Computed values

Q: What does RPBE give for Cu on the Si site at the (101) twin boundary in MnP-type NiSi (areal solute density 0.99 atoms/nm²) (remark: not checked against measurements; a lower structure may exist)?
A: The segregation energy from the same sort of site in bulk NiSi (negative if bound) at the most stable site is -0.12 eV.